Simulation summary

With r²SCAN, we obtain for Sc<sub>3</sub>Ir<sub>3</sub>SiP<sub>2</sub> [P-62m] a lowest principal resistivity ρ<sub>min</sub> at 300 K (phonon scattering only) of 15.40 uOhm cm, a resistivity anisotropy ρ<sub>max</sub>/ρ<sub>min</sub> of 6.82, a r2SCAN electron-phonon resistivity at 77 K in the Ziman approximation of 5.50 uOhm cm, a phonon-limited (1/ρ)(dρ/dT) at T = 300 K from r2SCAN of 0.37 % per K, a Drude relaxation time at 300 K (r2SCAN) of 10.9 fs and a plasma energy ħω_p (r2SCAN) of 3.55 eV.
Calculations on TiNb2Au2 [I4mm] with GGA-PBEsol yield a lowest principal resistivity ρ<sub>min</sub> at 300 K (phonon scattering only) of 26.28 uOhm cm, a resistivity anisotropy ρ<sub>max</sub>/ρ<sub>min</sub> of 2.44, a resistivity due to phonon scattering at 77 K, calculated with Ziman's formula of 5.06 uOhm cm, a phonon-limited TCR at 300 K of 0.36 % per K, an electron momentum relaxation time at 300 K (Drude model) of 11.7 fs and a plasma frequency (PBEsol) of 3.58 eV.
Calculations on Zr<sub>2</sub>N [P4<sub>2</sub>/mnm] with r²SCAN yield a lowest principal resistivity ρ<sub>min</sub> at 300 K (phonon scattering only) of 15.67 uOhm cm.
Calculations on CaPd2Zn3 [P6/mmm] with GGA-PBEsol yield a lowest principal resistivity ρ<sub>min</sub> at 300 K (phonon scattering only) of 6.20 uOhm cm, a resistivity anisotropy ρ<sub>max</sub>/ρ<sub>min</sub> of 2.24 and a ρ(300 K) for 8 nm × 8 nm wire of 14.0 uOhm cm.
Calculations on antiperovskite Fe3RhN [Pm-3m] with GGA-PBEsol yield a lowest principal resistivity ρ<sub>min</sub> at 300 K (phonon scattering only) of 29.04 uOhm cm, an average phonon-limited current spin polarization of 39 %, an abs(mean current spin polarization), e–ph scattering only of 39 % and a max. current spin polarization P<sub>max</sub> over all directions (e–ph scattering only) of 39 %.
With GGA-PBEsol, we obtain for Sc<sub>2</sub>MgRu [P4/mmm] a lowest principal resistivity ρ<sub>min</sub> at 300 K (phonon scattering only) of 9.72 uOhm cm, a resistivity anisotropy ρ<sub>max</sub>/ρ<sub>min</sub> of 2.46, a resistivity due to phonon scattering at 77 K, calculated with Ziman's formula of 2.10 uOhm cm, a phonon-limited TCR at 300 K of 0.374 % per K, an electron momentum relaxation time at 300 K (Drude model) of 25.0 fs and a plasma frequency (PBEsol) of 3.49 eV.
With GGA-PBEsol, we obtain for Pd<sub>2</sub>Be [I4/mmm] a lowest principal resistivity ρ<sub>min</sub> at 300 K (phonon scattering only) of 3.03 uOhm cm, a resistivity anisotropy ρ<sub>max</sub>/ρ<sub>min</sub> of 1.75, a resistivity due to phonon scattering at 77 K, calculated with Ziman's formula of 0.48 uOhm cm, a phonon-limited TCR at 300 K of 0.385 % per K, an electron momentum relaxation time at 300 K (Drude model) of 28.1 fs and a plasma frequency (PBEsol) of 7.02 eV.
With GGA-PBEsol, we obtain for RhAuZn<sub>2</sub> [P4/mmm] a lowest principal resistivity ρ<sub>min</sub> at 300 K (phonon scattering only) of 6.05 uOhm cm, a resistivity anisotropy ρ<sub>max</sub>/ρ<sub>min</sub> of 1.27, a resistivity due to phonon scattering at 77 K, calculated with Ziman's formula of 1.29 uOhm cm, a phonon-limited TCR at 300 K of 0.35 % per K, an electron momentum relaxation time at 300 K (Drude model) of 30.2 fs and a plasma frequency (PBEsol) of 4.79 eV.